Crystal  Symmetry  Case  Functional  Remark  Highest phonon wavenumber at q = 0 (without LO–TO splitting) [1/cm]
Pt2AgZn  P4/mmm  -  PET-OMat-S (machine-learned potential)  without LO-TO splitting  206
SrCdOTe  P63mc  fixed SrZnOTe cell  r2SCAN+D3(BJ)-ATM  without LO-TO splitting  554
Ba5Sb2OS  P4/mmm  -  HSE  without LO-TO splitting  261
Sr2HgO2Cl2  C2/m  -  r²SCAN  without LO-TO splitting  611